Q: What does r2SCAN+rVV10//rev-vdW-DF2 give for atomic Mo adsorbed on Mo(321) precovered with 5.4 F per nm² (1.11 nm² cell) (remark: the same calculation in rev-vdW-DF2 missed its lab check on clean surfaces)?
A: The ΔE_form vs. Mo(s) is 1.20 eV and the change in adsorption energy relative to the clean surface (positive = weaker binding) is 0.62 eV.

Q: What does r2SCAN on HSE06 geometries give for the Ge-vacancy pair (GeSi–VN) in beta-silicon nitride (charge -2, spin 1/2, on the N site with 3 Si at a mean 1.74 Å, about Cs symmetry, nucleus: N with 3 Si at 1.73 to 1.74 Å, 3.52 Å from the atom with the most spin, mean of 2 alike) (remark: in a test radical the isotropic part was over 25% off the all-electron value)?
A: The ¹⁴N Fermi contact hyperfine constant is 1.65 MHz and the dipolar hyperfine coupling T of ¹⁴N (A∥ = A_iso + 2T) is 0.44 MHz.

Task: estimate the scalar-relativistic r2SCAN result for an isolated pair of neutral Y and Hg atoms (lowest electronic state found).
Answer: energy separation of the two lowest-lying electronic configurations found at an internuclear distance of 2.8 Å 0.17 eV and energy separation of the two lowest-lying electronic configurations found at an internuclear distance of 3 Å 0.17 eV

Task: estimate the r2SCAN+rVV10 result for planar-constrained hexagonal h-AlN with 12.5% of the cations replaced by Mg and 12.5% by Si (stress-free, Al36Mg6Si6N48 SQS supercell, one configuration).
Answer: mean Al charge state from Bader partitioning, positive for electron loss 2.52 e, mean Si charge state from Bader partitioning, positive for electron loss 3.16 e, mean Mg charge state from Bader partitioning, positive for electron loss 1.71 e and mean N charge state from Bader partitioning, positive for electron loss -2.50 e